PET-OMat-S (machine-learned potential) run on AgCuTa in P4/nmm, tetragonal, -1% uniaxial strain along [100] finished: volume = 15.9 Å³ per atom
DFT-r2SCAN run on Ca2IN2 in C2/c, monoclinic finished: volume = 20.1 Å³ per atom
DFT-r2SCAN run on Pu2C3-type C3Y2, -3% uniaxial strain along [110] finished: volume = 13.9 Å³ per atom
DFT-PBEsol run on Sb4SeTe5 in Imm2, at 3 GPa (remark: doubtful: it relaxed to a cell whose proportions differ from the given one's by over 8%) finished: volume = 28.1 Å³ per atom